First-principles data

Task: estimate the r2SCAN+rVV10 result for the (321) face of CsCl-type BiTh.
Answer: work function φ 3.69 eV

Q: What does r2SCAN give for the (010) face of Cd$_2$RhY (space group Cmcm)?
A: The work function φ is 3.17 eV.

Q: What does r2SCAN give for the (001) surface of NbPdSi (space group Pnma)?
A: The work function φ is 4.22 eV.

Q: What does r2SCAN give for the (201) surface of MgHf3N4 (space group C2/m)?
A: The work function φ is 3.03 eV.